Simulation summary

We ran r2SCAN on monoclinic IrNi5 (No. 8) and found that its magnetic moment is 0.71 μB/atom.
We ran HSE06 on the (100) surface of monoclinic Pt2Ni5 (No. 12) (t_film = 11.9 Å) and found that its magnetic moment is 0.77 μB/atom.